At the r²SCAN, for the best-conducting or the mean polarisation level, LiHf₃N₄ in I-43m (remark: above a zero of ε1 at 1.78 eV that is too damped to count) shows a lowest plasmon energy (best-conducting or mean polarization) of 16.19 eV.

According to r²SCAN, for the best-conducting or the mean polarisation, Sc₂GeTe in R-3m (remark: above a zero of ε1 at 0.47 eV that is too damped to count) has a lowest plasmon energy (best-conducting or mean polarization) of 16.34 eV.

At the r²SCAN, for the best-conducting or the mean polarisation level, Be₁₂SiB₆ in Cm shows a lowest plasmon energy (best-conducting or mean polarization) of 2.20 eV.

According to r²SCAN, for the best-conducting or the mean polarisation, Sr₂Te₅Cl₂ in P2₁/c (remark: above a zero of ε1 at 4.69 eV that is too damped to count) has a lowest plasmon energy (best-conducting or mean polarization) of 12.54 eV.

At the r²SCAN+rVV10, for the best-conducting or the mean polarisation level, NaThS₂ in R-3m (remark: above a zero of ε1 at 1.58 eV that is too damped to count) shows a lowest plasmon energy (best-conducting or mean polarization) of 16.08 eV.

According to r²SCAN, for the best-conducting or the mean polarisation, Cu₇SnS₈ in F-43m has a lowest plasmon energy (best-conducting or mean polarization) of 2.01 eV.

According to PBEsol, for the best-conducting or the mean polarisation, Pd₂Cu₅Be₅ in P4/nmm (wavelength: 532, thickness: 10) (remark: above a zero of ε1 at 3.89 eV that is too damped to count) has a lowest plasmon energy (best-conducting or mean polarization) of 15.53 eV.

According to r²SCAN, for the best-conducting or the mean polarisation, SrNd₃Te₄ in P6₃mc (remark: above a zero of ε1 at 1.97 eV that is too damped to count) has a lowest plasmon energy (best-conducting or mean polarization) of 14.83 eV.

According to r²SCAN, for the best-conducting or the mean polarisation, ZnSc₈Hf₄Zr₂N₁₅ in I4/m has a lowest plasmon energy (best-conducting or mean polarization) of 2.02 eV.

At the PBEsol, for the best-conducting or the mean polarisation level, TaNb₂N₄ in I4/mmm (wavelength: 633, thickness: 10) (remark: above a zero of ε1 at 2.30 eV that is too damped to count) shows a lowest plasmon energy (best-conducting or mean polarization) of 14.90 eV.

At the r²SCAN+rVV10, for the best-conducting or the mean polarisation level, CaZrTiN₃ in P3m1 (remark: above a zero of ε1 at 1.57 eV that is too damped to count) shows a lowest plasmon energy (best-conducting or mean polarization) of 13.67 eV.

At the r²SCAN, for the best-conducting or the mean polarisation level, Co2FeGa in Fm-3m shows a lowest plasmon energy (best-conducting or mean polarization) of 1.14 eV.

According to r²SCAN, for the best-conducting or the mean polarisation, dicobalt carbide in Pnnm (remark: above a zero of ε1 at 0.27 eV that is too damped to count) has a lowest plasmon energy (best-conducting or mean polarization) of 13.05 eV.

According to PBEsol, for the best-conducting or the mean polarisation, Li₂Cu₅S₅ in C2 (wavelength: 633, thickness: 10) has a lowest plasmon energy (best-conducting or mean polarization) of 1.99 eV.

According to r²SCAN, for the best-conducting or the mean polarisation, Ti₂O₂N in C2/c (remark: above a zero of ε1 at 1.15 eV that is too damped to count) has a lowest plasmon energy (best-conducting or mean polarization) of 2.13 eV.

At the r²SCAN+rVV10, for the best-conducting or the mean polarisation level, CuMg2Se6 in P21/c shows a lowest plasmon energy (best-conducting or mean polarization) of 1.02 eV.